First-principles data

MgTi₂O₂(PO₄)₂ (001) in P2₁/c, monoclinic, terminated by Ti over 2 O, from the bulk band edges
functional: HSE06 hybrid DFT
CBM depth below vacuum: 2.88 eV

MgSn₂O₃ (101) in Pnma, orthorhombic, terminated by Sn over O, from the bulk band edges
functional: r2SCAN meta-GGA
CBM depth below vacuum: 3.29 eV

PBr7 in Pnma, (011) surface, ending in half a plane of Br over Br, Br, PBr, Br, Br, PBr, Br, Br, 2 Br and Br, from the bulk band edges
functional: HSE06 hybrid DFT
CBM depth below vacuum: 4.38 eV

Sr₂RhF₈ (110) in C2/m, monoclinic, terminated by F over Sr, from the bulk band edges
functional: HSE06 hybrid DFT
CBM depth below vacuum: 5.60 eV

AsSe₂ (110) in C2/m, monoclinic, terminated by As over Se, from the bulk band edges
functional: HSE06 hybrid DFT
CBM depth below vacuum: 4.29 eV

Ba₃CrO₅ (100) in I4/mcm, tetragonal, terminated by Ba over 2 O, from the bulk band edges
functional: r²SCAN+U
remark: The ionisation energy lies outside the usual range, so it may be wrong
CBM depth below vacuum: -0.37 eV

GaAl4P5 in Imm2, (152) surface, ending in GaAl4P5 over GaAl4P5, from the bulk band edges
functional: HSE06 hybrid DFT
CBM depth below vacuum: 3.85 eV

Rb₂SiAs₂ (130) in Ibam, orthorhombic, terminated by Rb over As and As, from the bulk band edges
functional: HSE06 hybrid DFT
CBM depth below vacuum: 0.53 eV